With r2SCAN+D4, we obtain for Ba2ZnH6 (space group P-3m1) (+2.4% biaxial strain in the (0001) plane, other dimensions held) a lowest zone-center optical phonon frequency (negative if imaginary) of 95.73 cm^-1, an average ε∞ of 5.178 and a zero-frequency electronic refractive index (directional average) of 2.276.

Calculations on BaSeSO6 (space group R3) (-0.8% biaxial strain in the (0001) plane) with r2SCAN+D3(BJ) yield a lowest zone-center optical phonon frequency (negative if imaginary) of 61.92 cm^-1.

With DFT-HSE06, we obtain for Hf4CuZn (space group P4/mmm) a lowest zone-center optical phonon frequency (negative if imaginary) of 63.63 cm^-1.

Calculations on silver bismuth sulfide (Ag3BiS4) (space group I-42m) with DFT-r2SCAN yield a lowest zone-center optical phonon frequency (negative if imaginary) of 31.86 cm^-1.

Calculations on ScAlO3 (space group R32) with DFT-r2SCAN yield a lowest zone-center optical phonon frequency (negative if imaginary) of 212.2 cm^-1, an orientation-averaged phonon thermal conductivity at 300 K of 10.75 W/m·K, a phonon thermal conductivity perpendicular to the c-axis at 300 K of 11.25 W/m·K, a κph ∥ c at 300 K of 9.754 W/m·K and a mean κ_lat of the monoisotopic crystal at T = 300 K of 10.76 W/m·K.

Calculations on Co2NiSi3P6 (space group C2) (ε_biax = -1.2% in the (010) plane) with DFT-r2SCAN yield a lowest zone-center optical phonon frequency (negative if imaginary) of 71.04 cm^-1.

Calculations on Zr2InZn6 intermetallic (space group P6/mmm) with PET-OMAD-S (machine-learned potential) yield a lowest zone-center optical phonon frequency (negative if imaginary) of 70.39 cm^-1.

With DFT-r2SCAN, we obtain for In4Al2AsBi5 (space group P3m1) a lowest zone-center optical phonon frequency (negative if imaginary) of 19.24 cm^-1.